zinc-blende GaSb (F-43m), interstitial Al, charge +1, no free-carrier scattering; r2SCAN + T-matrix and Boltzmann transport (remark: this method missed its lab check on dopants that give free carriers; the defect's scattering is probably a little low); κ<sub>lat</sub>(300 K) at a defect concentration of 1×10¹⁷ cm⁻³: 36.2 W/m·K; lattice thermal conductivity κ<sub>L</sub> (300 K, 1e18 defects/cm³): 35.8 W/m·K; phonon thermal conductivity at 300 K and a defect density of 1 × 10¹⁹ cm⁻³: 32.4 W/m·K; phonon thermal conductivity at 300 K and a defect density of 1 × 10²⁰ cm⁻³: 20.7 W/m·K; lattice thermal conductivity (LTC) with 1 × 10^21 defects/cm^3 at T = 300 K: 8.59 W/m·K
the reaction C2H2* → CHC* + H* on Al-terminated NiAl(100); r2SCAN+rVV10//rev-vdW-DF2 (remark: not checked against measurements); reaction energy relative to isolated adsorbed species, without coadsorbate interactions: 0.42 eV
N_O defect near the interface between amorphous HfO<sub>2</sub> and the amorphous InGa<sub>3</sub>Zn<sub>2</sub>O<sub>8</sub> beneath it, within non-crystalline InGa<sub>3</sub>Zn<sub>2</sub>O<sub>8</sub>, 0.6 Å from interface no. 1; HSE06 hybrid DFT (remark: one site in one model; a metastable level; the glass itself may hold the carrier; includes a wider rearrangement of the stack; an unsure charge correction; this method missed its lab check); defect level (+5/+4) above E<sub>V</sub> of a-InGa<sub>3</sub>Zn<sub>2</sub>O<sub>8</sub>: 2.67 eV
NH/TiN(111) (1 ML, bulk-continuation N sites), surface N atom (bonded to H and 3 Ti, and to Zr of the adsorbate; donating an H bond to Cl; 0.1 Å above the adsorbate-free surface's top heavy atom; one of 3 alike) beside intact adsorbed ZrCl4, adsorbed at an areal density of 1.08/nm²; r2SCAN on r2SCAN+rVV10 geometries (remark: an idealized termination); Q<sub>Bader</sub> of N (ground state): -1.60 e; net Bader charge of the core-ionized nitrogen atom, core-hole charge included: -1.42 e; range of initial-state N 1s core-level shifts among like atoms (max − min): 0.18 eV
reaction Al(N(CH3)2)2* → Al(N(CH3)2)* + N(CH3)2* on Al/Cu-terminated θ-CuAl2(101); rev-vdW-DF2 (remark: this method missed its lab check; the surface itself rearranges); forward barrier E<sub>a</sub>,fwd, referenced to the adsorbed reactant: 0.39 eV
the gas-phase dissociative ionization e⁻ + Ru(acac)2(cod) → Ru(acac)2 + cod⁺ + 2 e⁻, acac: acetylacetonato, cod: 1,5-cyclooctadiene; r2SCAN-D4//ωB97X-D3(BJ) (remark: not checked against measurements); thermodynamic energy threshold E<sub>thr</sub> at 0 K: 10.67 eV
monoclinic ZrO<sub>2</sub>, Ga<sub>Zr</sub>–v<sub>O</sub> complex, charge -2, spin 1/2, on the O site with 3 Zr at a mean 2.09 Å, about C1 symmetry, nucleus: Zr with 7 O at 2.04 to 2.27 Å, 3.46 Å from the atom with the most spin; r2SCAN on HSE06 geometries (remark: not checked against measurements); ⁹¹Zr nuclear quadrupole coupling constant (NQCC): -26.0 MHz
rutile-type TiO<sub>2</sub> with 1 Mg and 2 Sb substituted on the Ti sublattice per 16-formula-unit cell, lowest-energy supercell configuration found, free of stress, orthorhombic Fmm2, undistorted rutile cell axes a ≤ b, single domain at 0 K, clamped cell; DFT-LDA (remark: the same calculation in r2SCAN+rVV10 missed its lab check; the rutile cell can't hold a distortion that may lower it; a very soft mode makes the permittivity uncertain along one axis; functionals disagree on whether it's polar; undoped rutile TiO2 comes out much too soft); minimum eigenvalue of the total (electronic + ionic) dielectric tensor: 476; intermediate principal component of the diagonalized static dielectric tensor: 530; largest principal component of the total (electronic + ionic) static dielectric tensor: 560
orthorhombic Si<sub>2</sub>CN<sub>4</sub> (Aea2), S<sub>N</sub>, 8b site, CN = 1 (C), d<sub>avg</sub> = 1.21 Å; DD-RSH-CAM (remark: a charge may not be stable; the carriers may be the host's own; this method missed its lab check); lowest stable defect charge state: -3 e
interface between Si<sub>4</sub>O<sub>5</sub>N<sub>2</sub> and Si(001), Si dangling bond (backed by three Si, a centre of the Pb family) with added SH near the interface, 0.9 Å deep in Si, measured from interface 1; HISS (remark: one site in one model; the site was built around H, so may be tight; a lower structure may be missing; not checked against measurements); E<sub>b</sub> (positive if bound) relative to an isolated SH radical at fixed charge 0: 1.11 eV; binding energy of SH (positive for bound) referenced to the free SH radical, E<sub>F</sub> at the valence-band maximum of Si: 1.11 eV; binding energy (positive if bound) relative to a free SH radical, Fermi level at mid-gap of Si: 1.11 eV; energy to remove the bound SH as a free radical, with E<sub>F</sub> at the CBM of Si: 1.11 eV
HfO<sub>2</sub> on (0001) GaN, Ga atom (bonded to 4 N at 1.94 to 1.98 Å; 2.0 Å from the defect's centre; 1.6 Å into the GaN from the interface at the N face (000-1) of GaN) at an N dangling bond (backed by three Ga) (charge 0; spin moment 1 μB; 1.2 Å into the GaN from the interface at the N face (000-1) of GaN) in a stack; HSE06 ΔSCF (remark: atoms' shifts narrowly missed their lab check; one small model of the interface; the mean of any spin-split line); Ga 2p core-level shift relative to the mean binding energy inside defect-free GaN: -0.03 eV
AlN (0001) slab carrying 0.75 F per top Al plus 4.0 adsorbed HF per nm², removal of one surface atom as AlF3(g), 1.00 nm^2 surface supercell; r2SCAN+rVV10 (remark: not checked against measurements; a rebuilt layer, which a real surface needn't reach; an upper bound; the polar slab has an unscreened field); lowest removal energy found among the sites, with any ligands supplied by the surface: 3.92 eV
zinc-blende GaAs (F-43m), C<sub>As</sub>, defect charge of -1; r2SCAN + T-matrix (remark: not checked against measurements; the defect's scattering is probably a little low; a charged defect's resonance can depend on the cell's size); frequency of the lowest phonon-scattering resonance, sharp or broad, determined from scattering phase shifts: 3.5 THz
amorphous In-Zn oxide (In:Zn = 1:2), O atom (neighbours Zn at 1.98 Å (which has 4 O), Zn at 2.05 Å (4 O), Zn at 2.09 Å (5 O), In at 2.33 Å (5 O)), defect-free, quenched sample 5, 1 eV broadening, energy scale calibrated to ZnO's measured peak; r2SCAN with half a core hole (remark: not checked against measurements; a learned potential made the glass); absolute height of the 1st of 2 peaks in the oxygen K-edge absorption spectrum: 0.96 Mb; peak absorption cross section at the oxygen K edge (2nd peak out of 2): 1.06 Mb
amorphous multicomponent oxide with In, Ga and Zn cations in a mole ratio of 2:3:1, O atom (bonded to 1 In and 2 Ga; to 2 In and 2 Ga without the defect; 3.60 Å from the defect) at interstitial H (charge -1; as H on metal; nearest metals In at 1.8 Å, Ga at 1.9 Å, In at 2.5 Å, Zn at 2.6 Å and In at 3.2 Å); LAK on r2SCAN geometries (remark: such values missed their lab check; a learned potential made the glass; usually not the lowest form at this charge); ¹⁷O quadrupole coupling C_Q (eQV_zz/h): 4.71 MHz
monoclinic HfO2 (P21/c), Mg on Hf's site next to interstitial Cu, charge +1; r2SCAN meta-GGA (remark: such values missed their lab check); O 1s binding energy shift relative to defect-free bulk in the initial-state approximation (single atom 1.5 Å from the defect centre): 1.18 eV; O 1s binding energy shift relative to defect-free bulk in the initial-state approximation (single atom 1.6 Å from the defect centre): 1.23 eV; O 1s binding energy shift relative to defect-free bulk in the initial-state approximation (single atom 2.0 Å from the defect centre): -0.18 eV; O 1s binding energy shift relative to defect-free bulk in the initial-state approximation (single atom 2.6 Å from the defect centre): -0.35 eV; O 1s binding energy shift relative to defect-free bulk in the initial-state approximation (single atom 2.7 Å from the defect centre): -0.26 eV; O 1s ΔBE (initial state, defective minus perfect crystal, 2-atom average at 2.8 Å from the defect center): 1.55 eV